Computed values

HSE06@PBE gives monoclinic Pb₂ZrSnO₆ [Pm, monoclinic] (+0.75% isotropic strain within the (001) plane) a calculated band-gap energy of 3.64 eV. HSE06+D3 gives monoclinic GaAl₂Se₃ [C2/m, monoclinic] (cell parameters taken from GaAl₂Te₃) a ⟨dNN⟩ of 2.483 Å and a mean bond length between the Se site and its 3 nearest neighbours of 2.532 Å.